Simulation summary

crystal; system; functional; remark; nuclear quadrupole coupling constant C_Q of ¹⁷O [MHz]
amorphous InGaZnO4 (cooled at 270 K/ps); "O atom (bonded to 2 In and 2 Zn; 2.81 Å from the defect) at interstitial H (charge -1; as a hydroxyl; nearest metals Zn at 2.2 Å, Zn at 2.3 Å, In at 2.5 Å, In at 2.6 Å and In at 2.7 Å)"; LAK on r2SCAN geometries; "such values missed their lab check; a learned potential made the glass; metals trap two of the electrons, and in HSE06 such forms are almost never as stable as charge +1; includes a lasting rearrangement of the glass"; -1.64